Q: What does MS-B86bl give for CaCdNb4O12 (C2/m) (-0.5% uniaxial strain along [010])?
A: The computed minimum direct band gap is 3.646 eV.

Q: What does SOGGA give for V3Al (P63/mmc)?
A: The average volume per atom is 13.6 Å³/atom.

Task: estimate the rSCAN result for B2 RhFe (Pm3̄m, cubic).
Answer: computed band gap 0.00 eV

Q: What does rev-vdW-DF2 give for In6Se5S (P3m1) (remark: doubtful: the gap is so narrow that the bands may be inverted)?
A: The effective mass of electrons is 0.06 m_0.